We ran DFT-LDA on rhombohedral B2AsSb (R3m) (uniaxial strain ∥ [0001]: +1.5%) and found that its electron effective mass is 0.29 m_e. When tetragonal Nb4CN3 (P4/mmm) is calculated with PET-OMAD-S (machine-learned potential), the volume is 10.6 Å³/atom.